Computed values

With r2SCAN+U, we obtain for Fe2TeO6 [P42/mnm] an rms vibrational amplitude of iron in the c direction at 298 K of 0.055 Å, a r.m.s. amplitude of thermal vibration of Fe transverse to the c-axis at T = 298 K of 0.066 Å, an rms vibrational amplitude of tellurium in the c direction at 298 K of 0.046 Å, a r.m.s. amplitude of thermal vibration of Te transverse to the c-axis at T = 298 K of 0.051 Å, an rms vibrational amplitude of oxygen in the c direction at 298 K of 0.064 Å and a r.m.s. amplitude of thermal vibration of O transverse to the c-axis at T = 298 K of 0.076 Å.

Calculations on Sr2NbVO6 [I4/m] with r2SCAN+U yield an rms vibrational amplitude of strontium in the c direction at 298 K of 0.084 Å, a r.m.s. amplitude of thermal vibration of Sr transverse to the c-axis at T = 298 K of 0.086 Å, an rms vibrational amplitude of niobium in the c direction at 298 K of 0.054 Å, a r.m.s. amplitude of thermal vibration of Nb transverse to the c-axis at T = 298 K of 0.054 Å, an rms vibrational amplitude of vanadium in the c direction at 298 K of 0.054 Å and a r.m.s. amplitude of thermal vibration of V transverse to the c-axis at T = 298 K of 0.056 Å.